Simulation summary

- Fe1 P1 Ti1 (space group No. 62), (210) surface: r2SCAN r²SCAN adsorption energy of H -0.83 eV, r²SCAN adsorption energy of S -2.18 eV, r2SCAN adsorption energy of H relative to that of S 1.35 eV
- ilmenite-type MgGeO₃: r2SCAN clamped-ion permittivity ε∞ computed with the r2SCAN functional 3.39
- Ba2 Ga1 Pt1 (space group No. 160): optB86b-vdW enthalpy of formation -0.65 eV per atom
- CaCu4Al8 (space group I4/mmm): r2SCAN bulk modulus B 105 GPa
- La3 Si3 Zn1 (space group No. 63), (001) surface: r2SCAN (remark: on (001), C next to La, H to La and Si) dissociative adsorption barrier of gas-phase CH₄ (r2SCAN) 0.846 eV, DFT-r2SCAN reaction barrier for CH₄ dissociation from the adsorbed molecular precursor 1.03 eV, transition-state (TS) energy for CH₄ splitting at the r2SCAN level 0.85 eV, DFT-r2SCAN energy of side-by-side CH₄ dissociation products 0.46 eV
- B4 Gd2 O9 (space group No. 2): r2SCAN ρ_calc 5.87 g/cm³, formation energy with respect to competing phases -4 meV/atom, cohesive energy 6.96 eV per atom
- Al1 Fe1 (space group No. 123): r2SCAN ρ_calc 5.46 g/cm³, cohesive energy 4.33 eV per atom, D(EF) 0.50 per eV per atom; vs experimental value: Al1 Fe1 (Pm-3m): density 5.56 g/cm³
- KLiMgTe2 (space group P3m1): HSE06 calculated minimum direct band gap 2.63 eV, calculated SOC-corrected band gap 2.36 eV
- Mg3RhSn (space group Cmcm), (110) surface: r2SCAN surface energy γ 0.97 J/m²
- Ge1 O3 Pb1 (space group No. 148), (101̄1) surface: r2SCAN surface energy γ 0.31 J/m²
- chalcopyrite MgGeAs₂: r2SCANh cell volume per atom 24.5 A^3/atom
- Cd1 Mg2 S3 (space group No. 9), neutral cadmium vacancy (VCd): r2SCAN+rVV10 change in net magnetic moment per vacancy 0.00 μB
- Br1 Hf1 (space group No. 166): r2SCAN+rVV10 enthalpy of formation -1.11 eV per atom
- Rh5Ga2As (space group Pbam): r2SCAN ρ_calc 10.85 g/cm³, formation energy with respect to competing phases 12 meV/atom, cohesive energy 5.02 eV per atom, D(EF) 0.67 per eV per atom
- Ga6 O14 Sr5 (space group No. 14), (101) surface: r2SCAN IP 5.74 eV
- Cl1 Cu2 Se1 (space group No. 122), (101) surface: r2SCAN+rVV10 (remark: perhaps lowered by a distortion) surface energy γ 0.42 J/m²
- Ca2 Ga1 O6 Sb1 (space group No. 148): r2SCAN cell volume per atom 11.5 A^3/atom
- Ag1 Al1 Cd2 Se4 (space group No. 121): DD-RSH-CAM with spin-orbit coupling calculated energy gap 2.34 eV
- chalcopyrite AgAlS₂: G₀W₀@r2SCAN (with r2SCAN's spin-orbit coupling added) calculated minimum direct band gap (G0W0+SOC) 3.44 eV, calculated energy difference between the lowest direct and fundamental quasiparticle gaps (G₀W₀ including spin–orbit coupling) 0.00 eV
- Nd2 S2 Te1 (space group No. 62): HSE06 (remark: 4f levels left out) calculated minimum direct band gap 0.71 eV, calculated SOC-corrected band gap 0.66 eV
- B1 Ir1 Pd1 (space group No. 43), (101) surface: RPBE oxygen adsorption energy calculated with the RPBE functional -0.22 eV, carbon adsorption energy calculated with the RPBE functional 2.10 eV, RPBE adsorption energy difference E_ads(C) − E_ads(O) 2.321 eV
- C1 I2 Y2 (space group No. 164): r2SCAN+rVV10 magnetic moment per atom 0.00 Bohr magnetons per atom
- F48 Rh1 Ru8 Sr7 (space group No. 1): r2SCAN cell volume per atom 13.3 A^3/atom
- B4 Co3 Fe1 (space group No. 6), (012) surface: r2SCAN r²SCAN adsorption energy of O -0.759 eV